Simulation summary

Calculations on a defect pair of an aluminum-on-gallium substitution and a beryllium-on-gallium substitution (Al_Ga–Be_Ga) in GaN (charge 0, spin 1/2, about Cs symmetry, nucleus: Ga with 4 N at 1.94 to 1.95 Å, 4.36 Å from the atom with the most spin, mean of 2 alike) with r2SCAN on HSE06 geometries (remark: the isotropic part lacks core polarization; in a test radical the isotropic part was over 25% off the all-electron value) yield a ⁶⁹Ga isotropic hyperfine coupling of -8.24 MHz and a dipolar hyperfine coupling T(⁶⁹Ga) (A∥ = A_iso + 2T) of 0.84 MHz.